Compound  Space group  System  Method  Remark  Result
amorphous HfO2 between W(110) electrodes with 6.2 more O per nm²  -  W atom (bonded to 3 O at 2.07 to 2.29 Å and 6 W at 2.71 to 3.31 Å; bonded to the added O; in the electrode's outer plane) at interstitial O (1.3 Å outside the electrode's outer plane) in a stack  r2SCAN ΔSCF  atoms' shifts narrowly missed their lab check; one small model of the interface; the stack has a lower, rebuilt form; includes a wider rearrangement of the stack  W 4f7/2 XPS peak position in binding energy (E<sub>F</sub> = 0, calibrated to one measured peak) 31.76 eV; W 4f core-level shift relative to the mean binding energy inside the defect-free electrode 0.68 eV
a single Al adatom on Mo(110) under 1.5% of biaxial compression  -  -  r2SCAN+rVV10  this method missed its lab check on metal adatoms  adatom adsorption energy, E<sub>ads</sub> = E(slab+atom) − E(slab) − E(atom) -4.175 eV
the aqueous cleavage of the Sn-O bond of Sn(OH)3-OSn(OH)3 (a cluster model of SnO2) by HF  -  6 further explicit waters, etchant at 1 mol/L, an alternative to the lowest path found, a path on which the metal first binds the new group  PBE0-D3(BJ)/SMD//B3LYP-D4  this method missed its lab check; the metal has fewer neighbors than in many solids, so may react far more easily than its film; the metal may hold too few waters; ωB97M-V's barriers on metals are below measured ones; forms with a further bridge, which can be much lower, were left out  ΔG‡(25 °C, largest rise from reactants or any earlier minimum) 55.5 kJ mol⁻¹
Σ3 (111)[1-10] symmetric tilt grain-boundary diffusion of the substitutional Si–vacancy pair, vacancy on Ru sites, in CsCl-type RuAl  -  -  RPBE  not checked against measurements; the defect's lowest form includes an antisite, and might come apart; a path might leave an antisite behind  ΔE<sub>m</sub> ([1-10]) 1.87 eV; ΔE<sub>m</sub> ([11-2]) 1.87 eV
2H-WSe2  P63/mmc  Ta on W's site next to interstitial H, 2H polytype, at the measured lattice, charge 0, C2v symmetry, local vibrational mode: the 2nd highest of 3  r²SCAN  -  wave number within the harmonic approximation 1366 cm-1; harmonic LVM frequency ω after D-for-H substitution at the defect 968 cm-1
TiSi2  P6222  C40 structure, in shear on (0001) along [01-10], other stresses relaxed  RPBE  -  shear force per unit deformed area at 21% shear strain 12.6 GPa; shear force per unit deformed area at 23.3% shear strain 13.1 GPa; shear force per unit deformed area at 24% shear strain 13.1 GPa; shear force per unit deformed area at 24.5% shear strain 13.0 GPa; shear force per unit deformed area at 25.4% shear strain 12.7 GPa; shear force per unit deformed area at 26.2% shear strain 12.3 GPa
wurtzite aluminium nitride  -  pair made of Ge replacing Al and Zn replacing Al (Ge<sub>Al</sub>–Zn<sub>Al</sub>), charge -1, spin 1/2, about C1 symmetry, nucleus: N with 3 Al at 1.87 to 1.89 Å and 1 Ge at 2.00 Å, 2.0 Å from the atom with the most spin  HSE  this charge is never the stable one  p-projected spin magnetization within the atom's PAW sphere 0.070 electrons
In-Ga-O in the amorphous phase (In:Ga at. ratio 1:5)  -  O atom (bonded to 1 In and 2 Ga; 3.28 Å from the defect) at an O vacancy (charge 0; the missing O was bonded to 3 Ga; nearest metals Ga at 1.7 Å, Ga at 2.2 Å, Ga at 2.2 Å, Ga at 3.4 Å and Ga at 3.5 Å)  r²SCAN  such values missed their lab check; a learned potential made the glass; includes a lasting rearrangement of the glass  ¹⁷O quadrupole coupling constant (C_Q) 4.77 MHz; asymmetry η<sub>Q</sub> of the quadrupole coupling tensor 0.52
Zn on Si's site near the interface of amorphous SiO2 on amorphous InGaZnO4  -  1.1 Å into the amorphous SiO2 from interface 1, at a site bonded to 4 O  HISS  one site in one model; a metastable level in HSE06; includes a wider rearrangement of the stack; not converged with the cell's size; the same calculation in HSE06 missed its lab check  (-1/-2) charge transition level above the VBM of amorphous InGaZnO<sub>4</sub> 1.81 eV
β-Si<sub>3</sub>N<sub>4</sub>(10-10) with surface group densities of 4.5 nm⁻² for NH<sub>2</sub> and 4.5 nm⁻² for NH  -  etch step (*N)3Si(NH2) + HF(g) + H2O(g) → (*N)3SiF + H2O(g) + NH3(g) (HF replacing NH2, with H2O as the proton's relay), periodic slab with a lateral area of 1.32 nm²  RPBE//r2SCAN+rVV10  r2SCAN+rVV10 missed its lab check on barriers; a proton is already shared or passed in the adsorbed state  activation energy from the adsorbed state 0.95 eV
amorphous HfO<sub>2</sub> sandwiched between TiN(001) electrodes  -  O atom (bonded to 3 Hf at 1.99 to 2.19 Å; 2.2 Å from the defect's centre; 3.6 Å into the amorphous HfO2 from the electrode's outer plane) at interstitial F (1.7 Å into the amorphous HfO2 from the electrode's outer plane) in a stack  r2SCAN ΔSCF  atoms' shifts narrowly missed their lab check; one small model of the interface; the stack has a lower, rebuilt form; includes a wider rearrangement of the stack; atoms move off their sites; the shift's zero is unsure by a few tenths of an eV  O 1s core-level shift relative to the mean binding energy 3 to 5.5 Å from the metal in defect-free amorphous HfO<sub>2</sub> -0.43 eV
bare W(110)  -  Cl atom (in Cl3Si; bonded to Si) of the adsorbed product of the step SiCl4 → SiCl3* + Cl*, coverage 0.88 per nm²  PBEsol ΔSCF on r2SCAN+rVV10 geometries  its lab check passed, but had no case like this; the product may have lower forms; a charge-transfer final state, so the main line may lie higher  Cl 2p3/2 core-level binding energy (CLBE, Fermi-level reference, aligned to one measured peak) 199.04 eV